Computed values

r2SCAN+rVV10 predicts that a shorted capacitor of polar (Pca21) Hf0.5Zr0.5O2 (111) between Ir(111) electrodes (6 cation planes thick, ordered alloy, fcc Ir strained to fit the film, abrupt single-domain model, polarization counted from cubic fluorite, polarized from bottom to top, with one O vacancy just under cation plane 3 from the bottom (by its place in the cubic fluorite), on a site that is threefold in the bulk, one per 45 Å², neutral cell, planes counted from the interface that the polarization points away from) (remark: not checked against measurements) has a plane-resolved DOS at E = EF in cation plane no. 1 of 0.066 per eV per cation, a plane-resolved DOS at E = EF in cation plane no. 2 of 0.0033 per eV per cation, a plane-resolved DOS at E = EF in cation plane no. 3 of 0.00031 per eV per cation, a plane-resolved DOS at E = EF in cation plane no. 4 of 0.00024 per eV per cation, a plane-resolved DOS at E = EF in cation plane no. 5 of 0.0039 per eV per cation and a plane-resolved DOS at E = EF in cation plane no. 6 of 0.069 per eV per cation.
r2SCAN+rVV10 predicts that a shorted capacitor of polar (Pca21) HfO2 (111) between Ru(0001) electrodes (6 cation planes thick, hcp Ru strained to fit the film, abrupt single-domain model, polarization counted from cubic fluorite, polarized from bottom to top, with one O vacancy just under cation plane 6 from the bottom (by its place in the cubic fluorite), on a site that is threefold in the bulk, one per 45 Å², neutral cell, planes counted from the interface that the polarization points away from) (remark: not checked against measurements) has a plane-resolved DOS at E = EF in cation plane no. 1 of 0.11 per eV per cation, a plane-resolved DOS at E = EF in cation plane no. 2 of 0.0058 per eV per cation, a plane-resolved DOS at E = EF in cation plane no. 3 of 0.00033 per eV per cation, a plane-resolved DOS at E = EF in cation plane no. 4 of 0.00078 per eV per cation, a plane-resolved DOS at E = EF in cation plane no. 5 of 0.013 per eV per cation and a plane-resolved DOS at E = EF in cation plane no. 6 of 0.18 per eV per cation.